DFT results

When substitutional zinc on the copper site in ordered CuIn₀.₅Ga₀.₅O₂ (P3̄m1) (1-in-8 replacement) is calculated with r2SCAN meta-GGA, the computed max. energy gap near EF is 0.403 eV and the computed gap between the highest occupied and lowest unoccupied levels is 0.000 eV.

We ran DFT (PBEsol) on substitutional nitrogen on the oxygen site (next to 6 Mg) in ordered Mg₀.₇₅Cd₀.₁₂₅Zn₀.₁₂₅O (P4/mmm) (1-in-16 replacement) (remark: doubtful: the moment doesn't fit the electron count, so bands are partly filled on this k-mesh) and found that its cell spin magnetic moment is 0.777 μ_B and its largest local spin magnetic moment μ_spin is 0.251 μ_B.

When a w-AlN(112̄0) slab (4.7-Å-thick slab) is calculated with HSE06@PBE, the computed band gap Eg is 3.24 eV. When bulk AlN (wurtzite, P63mc) is measured, the band gap is 6.2 eV (298 K).

We ran DFT (PBE) on a freestanding sheet of ordered AlTe₀.₅Se₀.₅ (remark: doubtful) and found that its CBM depth below vacuum is 3.64 eV.